MgAl2Te4 (No. 166) by r2SCAN+rVV10 → m*_DOS (electrons) 1.4 mₑ, 300 K effective density of conduction-band states NC 4.1e+19 cm⁻³, energy difference between the first and second conduction bands 0.17 eV, hole effective mass mh* 1.7 mₑ, mdh* 5.8 mₑ, valence band effective density of states Nv at 300 K 3.5e+20 cm⁻³
YNi2Al (No. 194) by r2SCAN → ΔEf -0.56 eV atom⁻¹
orthorhombic TeF6 by r2SCAN+rVV10 → elastic constant C11 29.3 GPa, elastic constant C12 5.0 GPa, elastic constant C13 5.6 GPa, elastic constant C22 30.3 GPa, elastic constant C23 7.0 GPa, elastic constant C33 29.2 GPa
Sc4ZrNi5 (No. 123) by r2SCAN → lightness (L*) 68, CIELAB a* 1, b* coordinate in CIELAB colour space 0.00, CIE 1976 a,b chroma 1
Ca2TaIr4Ga3 (No. 115) by r2SCAN → Im ε_inter at ħω = 3 eV 14, Im ε_inter at ħω = 5 eV 7.3
La4ScPd15 (P4/mmm) by r2SCAN → electron occupation of the 5d subshell per lanthanum atom 2.2, band center ε_5d − EF of occupied La states -2.98 eV, electron occupation of the 4f subshell per lanthanum atom 0.3, band center ε_4f − EF of occupied La states -2.46 eV, electron occupation of the 3d subshell per scandium atom 1.6, band center ε_3d − EF of occupied Sc states -2.60 eV
ordered CeIr2Ge0.5Si1.5 (No. 115) by r2SCAN → principal EFG component Vzz at the Ge site -6.31 ×10²¹ V/m², asymmetry parameter η of the Ge EFG tensor 0.00, Ge quadrupolar coupling constant CQ (absolute value) 29.9 MHz, max. NQR freq. (Ge) 4.99 MHz
alpha-Ta3P by r2SCAN → small-sphere absorption in water over the 400–700 nm range 12 μm²/μm³, small-sphere absorption in water over the 700–1350 nm range 4.3 μm²/μm³
Fe4CoRh (No. 12) by r2SCAN → product of resistivity and electron mean free path along the least favourable axis 12.4 ×10⁻¹⁶ Ω m², transport spin polarisation 57 %
CdNi(SO4)2 (P-3m1) by HSE06 → maximum absolute local magnetic moment on Ni (atomic-sphere integration) 1.77 Bohr magnetons
Ca5ZnGa4 (No. 123) by r2SCAN → volume 24.3 Å³ per atom
Sr6AmO8 (Fm-3m) by r2SCAN → formation energy relative to the convex hull 39 meV atom⁻¹, energy of cohesion 5.37 eV atom⁻¹, mass per unit volume 5.52 g/cm^3, formation energy with SOC -3.014 eV atom⁻¹